## the reaction C2H4* → 2 CH2* on Ru(10-15)
RPBE//rev-vdW-DF2 results
activation barrier from the adsorbed reactant: 1.09 eV
energy of the transition state relative to the gas-phase reactant: -0.01 eV

## MoO(OH)(ads) → MoO2(ads) + H(ads) on the Mo(321) surface
optB88-vdW//rev-vdW-DF2 results
remark: the same calculation in rev-vdW-DF2 missed its lab check
activation barrier from the adsorbed reactant: 0.44 eV